hybrid DFT (HSE06) predicts that C_O+H near the a-SiO₂/a-InGaZnO₄ interface (model 2) (3.4 Å deep in a-InGaZnO₄, measured from interface 2) (remark: one site in one model; includes a wider rearrangement of the stack; its depth differs with its charge; not checked against measurements) has an Eb (positive if bound) vs. interstitial H 5.0 Å into amorphous InGaZnO₄, EF at the conduction band minimum of amorphous InGaZnO₄ of 0.23 eV.